First-principles data

low-density amorphous InGaZnO4 (5.24 g/cm³), Ga atom (neighbours O at 1.84, 1.85, 1.86 and 1.86 Å; nearest metal In at 3.04 Å; 1.95 Å from the defect) at an O vacancy (charge +2; the missing O was bonded to 2 In, 1 Ga and 1 Zn; nearest metals Zn at 1.9 Å, Ga at 2.0 Å, In at 2.3 Å, In at 3.1 Å and In at 3.6 Å); HSE06 ΔSCF on r2SCAN geometries (remark: not checked against measurements; a learned potential made the glass; includes a lasting rearrangement of the glass; without the cell's charged background, about 0.2 eV higher per unit of positive charge); Ga 2p core-level binding energy shift relative to the Ga average in the defect-free film: -0.59 eV
non-crystalline In–Ga–Zn oxide with [In]:[Ga]:[Zn] = 2:3:1, O atom (bonded to 2 In and 1 Ga; 3.78 Å from the defect) at interstitial H (charge +1; as a hydroxyl; nearest metals Ga at 2.4 Å, In at 2.4 Å, Zn at 2.5 Å, Ga at 2.6 Å and Ga at 2.9 Å); r²SCAN (remark: not checked against measurements; a learned potential made the glass; without the cell's charged background, about 0.2 eV higher per unit of positive charge; with the core hole its sign may differ); initial-state chemical shift of the O 1s binding energy from its mean in the defect-free film: -0.01 eV; initial-state contribution to the O 1s binding energy shift, referenced to the same atom with no defect present: 0.21 eV
oxygen vacancy near the a-Al2O3/β-Ga2O3(-201) interface, 1.1 Å into the amorphous Al2O3 from interface 1, total charge 0, reaction: the O vacancy + H2 → 2 H on its cations; HISS (remark: one path at one site in one model; not checked against measurements); E_a (forward): 0.42 eV; back-reaction barrier, E_b,rev: 2.81 eV; reaction energy ΔE_r (E_FS − E_IS): -2.39 eV
gaseous OsMe3⁺, triplet, cation of: trimethylosmium; ωB97M-V//ωB97X-D3(BJ) (remark: the singlet is spin-contaminated, so the true gap is probably about twice this); triplet-to-singlet electronic energy change: 0.33 eV
monoclinic HfO2 (space group P21/c), Li on Hf's site, net spin 2 μB at charge +1 and 1 μB at charge 0; HISS (remark: the same atoms are lower as another defect; this method missed its lab check); (1+/0) level relative to the valence band maximum: 1.17 eV; (1+/0) level's depth below the conduction band minimum: 5.41 eV
freestanding (011)-oriented monoclinic Hf0.5Zr0.5O2 (P21/c) thin film with a thickness of 8 cation layers, Hf and Zr alternating plane by plane, 1 surface O swapped one-for-one for NH on each side of a cell of area 38 Å²; HSE06 on r2SCAN+rVV10 geometries (remark: not checked against measurements; sensitive to the arrangement of H; the k-mesh can miss a band edge); surface ionization potential on the side where the vacuum level lies higher: 6.72 eV; ionisation energy on the lower-vacuum-level side: 6.66 eV; χ (face with higher E_vac): 1.63 eV; electron affinity (EA) on the lower-vacuum-level side: 1.58 eV; computed bandgap (counting any surface states): 5.09 eV
a free-standing (111) film of 3 cation layers cut from polar orthorhombic (Pca21) ZrO2, polar axis c, with 4 H2O taken up on each face per 46 Å² cell; r2SCAN on r2SCAN+rVV10 geometries (remark: not checked against measurements; includes the effect of the field from its faces' net charge); slab energy in excess of the bulk crystal and free H2O at 0 K, divided by the total area of both surfaces: -0.285 J/m²; E_rel w.r.t. monoclinic P21/c bulk and H2O(g) at 0 K: -85.6 meV per cation
4H-SiC (space group P63mc), B on Si's site next to interstitial C, 4H polytype, charge 0, Cs symmetry, local vibrational mode: the highest of 5, shared by the defect's B and C; r²SCAN; fractional contribution of the defect's carbon atom to the kinetic energy of the mode: 0.52; fractional contribution of the defect's boron atom to the kinetic energy of the mode: 0.47; angle of the mode eigenvector to the crystallographic c axis at the defect's carbon atom: 53 deg